Computed values

## Ru at the coincidence interface of Cu(111) with O-terminated α-Al2O3(0001), most stable site, one solute atom per 0.72 nm², matched at 13:4 surface cells, rotated by 13.9°, Al2O3 strained by -4.2% and -4.2%
DFT-r2SCAN results
remark: an idealized interface, with no sites tried inside the Al2O3; the host has moments that may be an artifact
shortest Ru-O distance from the solute: 1.95 Å
shortest Ru-Cu distance from the solute: 2.41 Å
Bader charge of the Ru solute: 0.85 e
Hirshfeld magnetic moment of the Ru solute: 0.44 μB
Voronoi volume of the Ru solute: 10.8 Å³